First-principles data

Formula; Space group; System; Theory; Remark; Surface energy [J m-2]
La2CaP; R-3m; (11-20) slab, 8.0 Å film; HISS+SOC; doubtful: it includes the strain energy of another functional's geometry; 0.8